According to r2SCAN meta-GGA, La migration by the vacancy mechanism in Ru2Al3 (I4/mmm) (on Al's site, paired with a vacancy of Al, rich limits set by the pure elements or spontaneous vacancies, ignoring other compounds) (remark: this method missed its lab check; diffusion in real samples may be far faster) has a Ru-rich activation energy for diffusion via equilibrium vacancies of 3.00 eV and an Al-rich activation energy for diffusion via equilibrium vacancies of 4.28 eV.
According to optB86b-vdW on r2SCAN geometries, W migration by the vacancy mechanism in NiSi2 (Fm-3m) (on Ni's site, paired with a vacancy of Ni) (remark: not checked against measurements; activation energies built on it missed their lab check) has a 3D migration barrier of 3.14 eV and a highest saddle-point energy for solute jumps, relative to the most stable solute–vacancy pair of 3.14 eV.
According to r2SCAN meta-GGA, CaO (Fm-3m) (in shear on (110) along [1-10], other stresses relaxed) has a normal strain ε<sub>n</sub> across the shear plane at γ = 1.4% of 0.0 %, a normal strain ε<sub>n</sub> across the shear plane at γ = 3.5% of 0.2 %, a normal strain ε<sub>n</sub> across the shear plane at γ = 7% of 0.6 % and a normal strain ε<sub>n</sub> across the shear plane at γ = 10.5% of 1.4 %.
At the r2SCAN+rVV10//rev-vdW-DF2 level, the transfer of one chlorine atom from SiHCl<sub>3</sub>* to the surface, leaving SiHCl<sub>2</sub>*, on CoSi(100) (Co/Si-terminated, 3.4 preadsorbed CH<sub>2</sub>CHCH<sub>2</sub>/nm²) (1.17 nm² cell) (remark: not checked against measurements; the layer rearranges into a higher form than its reference, and a lower one may exist; the slab's lower magnetic state isn't used) shows a surface reaction energy ΔE, each adsorbate in its own cell of -0.45 eV.
According to RPBE//rev-vdW-DF2, the reaction Cu(P(CH3)3)(acac)* → Cu(CH3C(O)CHC(CH2)O)(P(CH3)3)* + H* on Al/Cu-terminated η2-CuAl(001) (axes b < c < a) (acac: acetylacetonate) has a forward barrier E<sub>a</sub>,fwd, referenced to the adsorbed reactant of 0.76 eV and an apparent activation energy relative to the gas-phase reactant of -0.57 eV.
According to DD-RSH-CAM, B replacing P in B3 aluminum monophosphide has a most positive thermodynamically stable charge state of 1 e.
At the HSE06 on r2SCAN geometries level, an extra Ni atom in hydrogenated amorphous silicon carbide (SiC:H) with 42% H (charge -1, Fermi level at mid-gap, mean over cells' lowest sites) (remark: not checked against measurements; the glass is a bond-switching model) shows a formation energy with μ_Ni set to the energy of an isolated Ni atom of -1.79 eV.
According to r2SCAN meta-GGA, the 12 O atoms (those within 4 Å of the defect) at an O vacancy (charge 0; the missing O was bonded to 2 In and 2 Zn; nearest metals In at 1.5 Å, Zn at 1.8 Å, Zn at 2.2 Å, Ga at 3.0 Å and In at 3.1 Å) in amorphous indium gallium zinc oxide with an atomic ratio of In:Ga:Zn = 1:1:4 (remark: not checked against measurements; a learned potential made the glass) has a site-averaged initial-state O 1s CLBE shift relative to the same sites without the defect of 0.21 eV.
According to binary-encounter-Bethe (BEB) theory on G0W0 levels//ωB97X-D3(BJ), gaseous MoF2Cl2 (name: dichlorodifluoromolybdenum) (remark: not checked against measurements) has an electron-impact TICS at 70 eV of 13.2 Å², an electron-impact TICS at 100 eV of 13.2 Å², an electron-impact TICS at 200 eV of 10.9 Å², an electron-impact TICS at 500 eV of 6.67 Å² and an electron-impact TICS at 1000 eV of 4.11 Å².
At the r2SCAN+rVV10 level, the etch step (*N)2(*NH)Si(NH2) + HF(g) → (*N)2(*NH)SiF + NH3(g) (HF replacing NH2, with a neighbouring group of the surface as the proton's relay) on a-Si<sub>3</sub>N<sub>4</sub> (NH<sub>2</sub> areal density = 4.3 nm⁻², NH areal density = 4.3 nm⁻²) (at the Si that starts bonded to N at 1.71, N at 1.71, N at 1.81 and N at 1.85 Å, whose 1.71 Å bond breaks, 1.16 nm² cell) (remark: a proton is already shared or passed in the adsorbed state; one patch of a glass that a learned potential made; one site of one small amorphous model; the surface is metastable, as it has a lower form) shows a ΔE<sub>ZPE</sub> of adsorption into the pre-reaction state of 0.12 eV.
According to r2SCAN on r2SCAN+rVV10 geometries, a C atom (in CH3Al; bonded to 3 H and Al) of the adsorbed product of the step AlMe2* → AlMe* + Me* (earlier: AlMe3 monomer dissociates at its bond to Me) on bare anatase TiO2(101) (coverage 0.86 per nm²) (remark: the product may have lower forms) has a Bader atomic charge q(C) in the electronic ground state of -0.74 e, a final-state Bader charge of C, including the core-hole charge of -1.37 e and a Bader electrons gained by the adsorbate upon core-hole creation (overestimates the charge transfer) of 0.16.
At the HSE06 hybrid DFT level, Lu replacing Hf paired with F replacing O in monoclinic hafnium(IV) oxide (charge -1, spin 1/2, on the O site with 3 Hf at a mean 2.08 Å, about C1 symmetry, nucleus: F with 2 Hf at 2.16 to 2.22 Å, 1 Lu at 2.23 Å and 1 O at 2.48 Å, part of the defect, 2.16 Å from the atom with the most spin) shows a Voronoi spin population of the atom of 0.010 electrons and a p contribution to the site's PAW-sphere spin magnetisation of 0.001 electrons.
According to r2SCAN+rVV10, a free-standing (101) slab of tetragonal (P42/nmc) Hf<sub>0.5</sub>Zr<sub>0.5</sub>O<sub>2</sub> with 6 cation layers (indexed on a 3.6 × 3.6 × 5.2 Å cell, Hf and Zr in alternate planes, bare, doped with 1 Ti for Hf per 45 Å² cell, dopants in the middle layers) (remark: not checked against measurements) has a mean doping-induced bond-vector change in cation layer 1 from the surface, averaged over both faces of 0.10 Å, a mean doping-induced bond-vector change in cation layer 2 from the surface, averaged over both faces of 0.10 Å and a mean doping-induced bond-vector change in cation layer 3 from the surface, averaged over both faces of 0.15 Å.
According to r2SCAN meta-GGA, Mn_In substitutional defect in the In core of a pure-edge Lomer dislocation in indium monophosphide (F-43m, No. 216) (Burgers vector 1/2⟨110⟩, line along ⟨110⟩, glide plane (001), core structure: 5/7 ring, one defect per 16.7 Å of line) (remark: not checked against measurements; includes the potential of a charged line, which depends on the cell; the crystal between the cell's cores is strongly sheared) has a Fermi level above the bulk VBM at which the defect at the core changes between charge states +1 and -1 of 0.56 eV.
According to r2SCAN with semicore states, an O atom (bonded to 1 In, 1 Ga and 1 Zn at 1.83 to 2.13 Å) in amorphous indium gallium zinc oxide with an atomic ratio of In:Ga:Zn = 10:1:1 (defect-free, quenched sample 7) (remark: such values missed their lab check; a learned potential made the glass; the sign means little, as η is near 1) has an electric quadrupole coupling constant C_Q of the O-17 nucleus of -4.38 MHz.
According to RPBE, F transport along the coincidence interface of Rh(111) with TaN(0001) of WC type, N-terminated (matched at 16:13 surface cells, rotated by 13.9°, TaN strained by 1.5% and 1.5%) (remark: the same calculation in r2SCAN missed its lab check; an idealized interface) has a vacancy-mediated migration barrier of substitutional F on Rh sites along [-101], as an F–vacancy pair of 1.70 eV and a vacancy-mediated migration barrier of substitutional F on Rh sites along [1-21], as an F–vacancy pair of 1.70 eV.
At the PBEsol on r2SCAN geometries level, the model's 9 O atoms bonded to four Al in the amorphous Al2O3 in a stack of Al<sub>2</sub>O<sub>3</sub> (amorphous) between the (111) faces of two platinum electrodes (remark: atoms' shifts narrowly missed their lab check; one small model of the interface; the shift's zero is unsure by a few tenths of an eV) shows a site-averaged initial-state O 1s XPS shift relative to the mean line 3 to 5.5 Å away from the metal in amorphous Al<sub>2</sub>O<sub>3</sub> of 0.58 eV, a minimum initial-state O 1s core-level shift relative to the mean line in amorphous Al<sub>2</sub>O<sub>3</sub> 3 to 5.5 Å from the metal of 0.29 eV and an O 1s ΔBE (initial state, max) vs. the a-Al<sub>2</sub>O<sub>3</sub> average at 3–5.5 Å from the metal of 1.17 eV.
According to r2SCAN meta-GGA, an In atom (bonded to 5 O; 2.92 Å from the defect) at interstitial H (charge +1; as a hydroxyl; nearest metals Ga at 2.5 Å, In at 2.6 Å, In at 2.9 Å, In at 3.0 Å and In at 3.1 Å) in amorphous oxide of In and Ga in the atomic ratio 3:1 (remark: such values missed their lab check, which had only other elements; a learned potential made the glass) has a ¹¹⁵In NMR quadrupolar coupling parameter C_Q of 136 MHz and a quadrupolar asymmetry parameter η<sub>Q</sub> of 0.57.
At the r2SCAN meta-GGA level, O interstitial segregant at the (112)[1-10] symmetrical tilt grain boundary in C11b-type WSi<sub>2</sub> (most stable interstitial site that displaces no host atom, one solute atom per 0.82 nm²) (remark: not checked against measurements) shows an energy change on segregation from an interstitial site in bulk WSi<sub>2</sub> (negative if energetically favourable) of -1.93 eV.
At the LAK on r2SCAN geometries level, an O atom (bonded to 3 In; 2.07 Å from the defect) at interstitial H (charge -1; as a hydroxyl; nearest metals In at 2.6 Å, Zn at 2.8 Å, In at 2.8 Å, In at 2.9 Å and In at 3.0 Å) in amorphous In-Ga-Zn oxide (In:Ga:Zn = 3:1:1) (remark: such values missed their lab check; a learned potential made the glass; it may ionize in a larger cell; metals trap two of the electrons, and in HSE06 such forms are almost never as stable as charge +1; includes a lasting rearrangement of the glass) shows an electric quadrupole coupling constant C_Q of the O-17 nucleus of 3.06 MHz.
At the r2SCAN meta-GGA level, the (01-12) surface of IrAl3 (P63/mmc) (Na3As-type structure, 16.0 Å slab, relaxed in the 1×1 cell, cut between atomic planes 0.89 Å apart, with Ir and Al outermost on both sides, for the outermost Al atom) shows a vertical shift from the bulk lattice site (positive towards the vacuum) of -0.14 Å, a lateral displacement relative to the bulk-terminated position of 0.40 Å, a q<sub>Bader</sub> of 1.51 e and a nearest Al–Ir separation of 2.615 Å.
At the B3LYP-D4/C-PCM level, aqueous Si-O scission with H<sub>3</sub>PO<sub>4</sub> as the etching species (SiF<sub>3</sub>-OSi(OH)<sub>3</sub> cluster for SiO<sub>2</sub>) (4 further explicit waters, etchant at 1 mol/L, associative path) (remark: this method missed its lab check; the vibrations don't confirm a saddle) shows a ΔG(lower → upper point) at T = 25 °C using the barrier-determining pair from ωB97M-V of 27.5 kJ mol⁻¹.
At the LAK on r2SCAN geometries level, an O atom (bonded to 1 Ga and 3 Zn; 2.96 Å from the defect) at an O vacancy (charge 0; the missing O was bonded to 1 Ga and 3 Zn; nearest metals Zn at 1.7 Å, Zn at 1.8 Å, Zn at 1.9 Å, Ga at 3.0 Å and Zn at 3.2 Å) in amorphous Ga-Zn oxide (Ga:Zn = 1:2) (remark: such values missed their lab check; a learned potential made the glass; includes a lasting rearrangement of the glass) shows an electric quadrupole coupling constant C_Q of the O-17 nucleus of 3.98 MHz.
At the RPBE level, a Ge dangling bond bonded to two Si atoms and one Ge atom near the interface between SiO<sub>2</sub> and fully relaxed Si<sub>0.5</sub>Ge<sub>0.5</sub>(001) (0.9 Å into the Si0.5Ge0.5 from interface 1, total charge 0, reaction: Ge• + NH3 → Ge-NH2 + H) (remark: one path at one site in one model; the bonds that change differ from those named; the released atom ends up bonded, not free; not checked against measurements) shows a barrier height for the reverse reaction of 0.03 eV.